DFT results

Compound	Symmetry	System	Functional	Remark	Result
transition state for the gas-phase addition reaction WOCl₄ + NH₃ → W(NH₂)(OH)Cl₄	-	reaction path with 2S+1 = 1	ωB97X-D3(BJ)	-	imaginary frequency ν‡ (absolute value) 709 cm⁻¹; Hirshfeld fragment charge (first reactant) -0.03 e
aqueous [In(HS)(H2O)5]²⁺	-	distorted octahedral, singlet; ligand, in any protonation state: sulfide	B3LYP-D4/C-PCM with no outer waters	-	bond length from In to HS 2.439 Å; shortest In–O(aqua) bond length 2.242 Å; longest In–O(aqua) distance 2.268 Å
TiN	Fm3̄m	kink in the [010]-oriented step on the (100) surface, unreconstructed, from the vicinal (21 -1 5) surface with kinks 10.5 Å apart and terraces 8.8 Å wide, the sort of kink that has 0.5 fewer N atoms than the crystal and its terraces would have, mean over the N atoms with 4 neighbours within 2.53 Å	PBEsol	-	outward relaxation perpendicular to the vicinal surface relative to the bulk-terminated position 0.04 Å; mean bond-length relaxation (d − d_bulk)/d_bulk -1.8 %
monoclinic HfO₂	-	vacancy–Ti complex (V_O–Ti_Hf), charge +1, spin 1/2, on the O site with 3 Hf at a mean 2.08 Å, about C1 symmetry, nucleus: Hf with 7 O at 2.04 to 2.24 Å, 3.43 Å from the atom with the most spin	PBEsol on HSE06 geometries	-	spin density integrated over the atom's Voronoi cell 0.002 electrons
Ru(CH₂CHCHCH₂)(CO)₃/H₂O process for Ru, Ru(CH₂CHCHCH₂)(CO)₃(g) + 11 H₂O(g) → Ru(s) + 7 CO₂(g) + 14 H₂(g)	-	-	optB88-vdW//rev-vdW-DF2	this method missed its lab check, putting depositions too far uphill	ΔE_rxn (electronic) 3.18 eV; Gibbs reaction energy at 200 °C, all gases at 1 bar each -3.62 eV; Gibbs reaction energy at 300 °C, all gases at 1 bar each -4.53 eV; Gibbs reaction energy at 400 °C, all gases at 1 bar each -5.48 eV
3C-SiC	F-43m	Bi on C's site, charge +1	HSE06	-	Bi–Si interatomic distance (4 closest Si neighbours) 2.33 Å; radial force constant kr between Bi and each of its 4 nearest Si neighbours 18.4 eV/Å²
Si₀.₅Ge₀.₅(100)-(2×1), with one H on each dimer atom	-	etch step H(g) → H (on its neighbour Si), with the surface's Ge-Si parted (the first reaction of H• near the Ge-Si dimer bond of (*Si)2(*SiH)GeH), initial first coordination shell of one Si: H at 1.49 Å and Ge at 2.38, 2.39, 2.44 Å, in-plane cell area 1.22 nm²	HSE06-D3(BJ)//r2SCAN+rVV10 with a ωB97M-V cluster correction	not checked against measurements; one random arrangement of the alloy	energy of the product relative to the separated reactants -1.23 eV
Si-O bond breaking by F⁻ (aqueous, SiO_xN_y cluster model Si(NHSiH₃)₂(OH)-OSiH₃)	-	3 added explicit waters, c(etchant) = 1 mol/L, along the associative path	PBE0-D3(BJ)/SMD//B3LYP-D4	this method missed its lab check; the change with temperature is unreliable	log10(k_Eyring/s⁻¹) per bond at 80 °C with 1 mol/L etchant 0.6
hydroxylated (001) face of monoclinic-phase ZrO₂ bearing 7.5 bridging OH groups per square nanometer	-	surface O atom (bonded to 2 Zr, and to Mo of the adsorbate; 0.2 Å below the adsorbate-free surface's top heavy atom) beside the adsorbed product of the step O-H* + MoO2Cl2 → O-MoO2Cl* + HCl, adsorbed at an areal density of 0.93/nm²	r2SCAN ΔSCF on r2SCAN+rVV10 geometries	its lab check passed, but had no case like this; the product may have lower forms	O 1s binding energy (referenced to the vacuum level of the adsorbate-free surface, calibrated to one measured line) 535.68 eV; O 1s binding energy shift relative to the substrate peak 0.65 eV; O 1s BE shift from the substrate line (initial-state part only) 0.58 eV; final-state term of ΔEB(O 1s) relative to the substrate peak 0.07 eV
ZrO₂:Ge (Pca2₁, Ge on 6.25% of cation sites)	-	in-plane lattice fixed to the polar phase's (001) plane at +2% biaxial strain, most stable orientation of this phase, one Zr₃₀Ge₂O₆₄ special quasirandom structure	HSE06 on r2SCAN+rVV10 geometries	not checked against measurements	energy relative to the polar orthorhombic Pca2_1 film -12.7 meV per formula unit
clean Mo(110) surface	-	reaction Mo(cht)(CO)3 → Mo(cht)(CO)2* + CO* (Mo(cht)(CO)3 = tricarbonyl(cycloheptatriene)molybdenum) at a full inhibitor layer of pyridine (bound by pyridine → C5H4N* + ½ H2; 4.6 per nm²), surface cell area 1.54 nm², p = 10 Pa	transition-state theory on r2SCAN+rVV10	not checked against measurements; a spectator ligand has slipped on or left its metal; from a constrained structure, not a true saddle; the inhibitors move aside, over an unknown barrier; the top may be a constrained point on the way into the layer; with estimated vibrations	log10 of the net turnover frequency in s⁻¹ at 150 °C, neglecting competing reactions -31.5; log10 of the net turnover frequency in s⁻¹ at 250 °C, neglecting competing reactions -26.1; log10 of the net turnover frequency in s⁻¹ at 350 °C, neglecting competing reactions -22.5
Ga(tBu)3 adsorbed on α-cristobalite SiO2(101) with 4.9 single silanols per nm²	-	associative (non-dissociative) adsorption at 0.61 nm⁻²	r2SCAN+rVV10	-	deformation energy of the substrate 0.13 eV; deformation energy of the adsorbate 0.11 eV; interaction energy of adsorbate and substrate frozen in their adsorbed geometries -1.41 eV; nonlocal vdW term of the adsorption energy -0.61 eV
ligand-exchange reaction [Cu(NH₃)(H₂O)₂]⁺ + NH₃ → [Cu(NH₃)₂]⁺ + 2 H₂O in aqueous solution	-	-	PBE0-D3(BJ)/SMD//B3LYP-D4 with no outer waters	the same calculation in ωB97M-V/SMD missed its lab check; the method's mean absolute error on like measurements is 8.8 log units	base-10 logarithm of the binding constant K at 25 °C 9.4
HfCl₄/β-Si₃N₄(0001) adsorption system with site densities of 6.0 per nm² for OH and 6.0 per nm² for NH	-	associative (non-dissociative) adsorption at 0.67 nm⁻²	RPA@PBEsol//r2SCAN+rVV10	not checked against measurements; the surface is metastable, as it has a lower form; a bond of the surface opens	adsorption energy, defined as E(adsorbate/surface) − E(surface) − E(free adsorbate) -1.27 eV
the aqueous oxidation of the Si-H bond of Si(OH)F2-H by peracetic acid	-	3 further explicit waters, etchant at 1 mol/L, multistep oxidation	ωB97M-V/SMD//B3LYP-D4	this method missed its lab check; the change with temperature is unreliable; probably too high, as this functional overestimates saddles with a long O-O bond	Gibbs free energy barrier at 80 °C (largest rise from the reactants or any preceding minimum) 94.7 kJ mol⁻¹; log10(k_Eyring/s⁻¹) per bond at 80 °C with 1 mol/L etchant -1.1
the reaction IrF* + H* → Ir* + HF* on Al/Ir-terminated IrAl(110)	-	-	harmonic transition-state theory on r2SCAN+rVV10//rev-vdW-DF2	the same calculation in rev-vdW-DF2 missed its lab check on barriers; the saddle is only one stage's, and another may be higher; DFT didn't follow the whole path	log₁₀(k1/s⁻¹), forward step, per site with θ = 1 for each adsorbed reactant, T = 200 °C -3.0; log₁₀(k1/s⁻¹), forward step, per site with θ = 1 for each adsorbed reactant, T = 300 °C -0.3; log₁₀(k1/s⁻¹), forward step, per site with θ = 1 for each adsorbed reactant, T = 400 °C 1.5; base-10 logarithm of the per-site reverse rate constant in s⁻¹ at 300 °C and unit coverages 11.9
a single Ru adatom on Cu(100) with Cr in a quarter of its top layer	-	-	transition-state theory on RPBE with PBEsol's prefactor	not checked against measurements; functionals disagree on its spin; the added element's arrangement is assumed	per-path rate constant for hopping in the lowest-barrier direction at 25 °C 6e-05 s⁻¹; per-path rate constant for hopping in the lowest-barrier direction at 100 °C 0.15 s⁻¹; per-path rate constant for hopping in the lowest-barrier direction at 250 °C 1100 s⁻¹; per-path rate constant for hopping in the lowest-barrier direction at 400 °C 150000 s⁻¹
InGaZnO₄ quenched into the amorphous state at 270 K ps⁻¹	-	Zn atom (bonded to 3 O; to 4 O without the defect; 2.53 Å from the defect) at an O vacancy (charge 0; the missing O was bonded to 1 In, 1 Ga and 2 Zn; nearest metals Ga at 1.5 Å, In at 1.9 Å, Zn at 2.2 Å, Zn at 2.5 Å and In at 3.5 Å)	r2SCAN	not checked against measurements; a learned potential made the glass; with the core hole its sign may differ	Zn 1s XPS binding energy shift (initial-state approximation) referenced to the mean of all Zn sites in the defect-free film 0.96 eV; initial-state chemical shift of the Zn 1s XPS binding energy from the same atom's defect-free value 0.63 eV
amorphous Al₂O₃ surface with an OH density of 7.2 nm⁻²	-	reaction CH3O3S* + H2 → MeSO3H + H* at a full inhibitor layer of methanesulfonic acid (bound by MeSO3H + OH* → CH3SO3* + H2O; 3.6 per nm²), surface cell area 1.11 nm², p = 10 Pa	transition-state theory on ωB97M-V//r2SCAN+rVV10	r2SCAN+rVV10 missed its lab check on layers' densities and losses; one patch of a glass that a learned potential made; the reference surface relaxed to a lower form; the slab has a lower form	Arrhenius activation energy for product desorption into the gas phase at 250 °C 1.19 eV; common logarithm of k_des in s⁻¹ for the volatile product at 250 °C 6.5
clean Si(001)-2×1, strained by −3.0% in its plane	-	reaction Si2H6(g) → Si2H5* + H* (dissociative adsorption) at the two atoms of one dimer (bare Si and bare Si), 2.22 nm² cell	r2SCAN+rVV10	not checked against measurements	precursor-state adsorption energy before reaction (negative = bound) -0.62 eV; E(product) − E(separated reactants) -2.53 eV
the gas-phase dissociation InMe3(NHMe2)⁻ (in loosely held pieces) → InMe3⁻ + HNMe2	-	-	ωB97M-V//ωB97X-D3(BJ)	not checked against measurements; the ion is at best metastable; a dipole-bound anion wouldn't show in this basis	0 K dissociation energy 0.25 eV
Heusler Cu₂TiIn	Fm3̄m	r2SCAN-relaxed structure	r2SCAN + Boltzmann transport with a constant mean free path	this method missed its lab check	effective carrier density derived from the magnitude of the averaged Hall coefficient at 295 K 2.78 ×10²² cm⁻³; Hall mobility at 295 K normalized to a 1 nm mean free path 1.82 cm²/(V s)
Al-terminated D022 Al3Ti(101) with a flat, clean surface	-	cut with its top layer 0.87 Å above the next (Al) layer, termination variant 1, primitive surface cell	r2SCAN	not checked against measurements	fraction of electrons reflected into a different band 0.08
RuAl	Pm-3m	Mg on Ru's site at the top of the slip by [001] on (110)	r2SCAN	this method probably overstates the magnetism	local magnetic moment on Mg in the site adjacent to the fault plane 0.00 μB; m_Mg away from the fault (bulk-like site) 0.00 μB
a 3-atom W cluster on Ge(100)-(2×1), with one H on each dimer atom	-	lowest form found, including any reaction with the surface	r2SCAN+rVV10	may include a change of the surface itself; it reacts with the surface, and a lower structure may well be missing	shortest intracluster W–W distance 2.45 Å; shortest adsorbate–H(surface) distance 1.70 Å; cluster charge by Bader (QTAIM) partitioning 2.58 e; cluster-projected net spin moment, Hirshfeld scheme 0.0 μB; adhesion energy relative to the free cluster frozen in its supported geometry (positive = bound) 10.77 eV
gas-phase dissociative ionization e⁻ + BH2(NHMe) → BH(NHMe)⁺ + H + 2 e⁻	-	-	CCSD(T)//ωB97X-D3(BJ)	not checked against measurements	0 K thermochemical threshold energy 11.15 eV
Ge₄Se₃S	P1̄	Al interstitial (Alᵢ), atomically ordered alloy	r2SCAN+rVV10	-	Bader charge on Al for defect charge state q = +3 2.27 e; Bader charge on Al for defect charge state q = +1 2.19 e
hexagonal close-packed Ti	-	Mo on a lattice site (Mo_Ti)	PBEsol	this method missed its lab check	lowest principal value of the force dipole tensor (positive when it dilates the crystal) -5.8 eV; intermediate eigenvalue of the elastic dipole tensor (positive for lattice expansion) -2.1 eV; P1 (elastic dipole principal values ordered P1 ≥ P2 ≥ P3, positive for dilatation of the crystal) 3.4 eV
amorphous In-Ga-Zn-O (In:Ga:Zn = 5:1:3)	-	O atom (bonded to 3 In and 1 Zn at 2.01 to 2.32 Å), melt-quench model no. 2, without defects	LAK on r2SCAN geometries	such values missed their lab check; a learned potential made the glass	¹⁷O C_Q -1.18 MHz
α-PbO2-type TiO2 with 1 Al for Ti and 1 Ta for Ti in 16 formula units	-	lowest arrangement found, stress-free, space group P1	r2SCAN+rVV10	not checked against measurements; the α-PbO2-type cell's phonons weren't tested	average Al–ligand bond length 1.916 Å; effective coordination number of Al 5.9; average Ti–ligand bond length 1.940 Å; effective coordination number of Ti 5.5; average Ta–ligand bond length 1.968 Å; effective coordination number of Ta 5.7
clean Si0.75Ge0.25(001)-2×1	-	band of the umbrella of SiH3 bonded to Si (one mode per cell) at the reacting site after the step SiH4(g) → SiH3* + H* (at the two atoms of one dimer (bare Si and bare Si)), cell covering 2.4 square nanometres	PBEsol	the product may have lower forms	ω_harm 805 cm⁻¹
polar tetragonal (P4mm) PbTiO₃(001) slab between the (001) faces of two short-circuited platinum electrodes	-	16 cation planes thick, ending in TiO2 below and PbO above, fcc Pt strained to fit the film, abrupt single-domain model	PBEsol on r2SCAN+rVV10 geometries	not checked against measurements; a band edge is near the Fermi level in r2SCAN+rVV10, so carriers may spill into the film; such voltages were far off in lab checks, mostly with the wrong sign	built-in voltage (ΦBn,top − ΦBn,bottom)/q at D = 0 0.57 V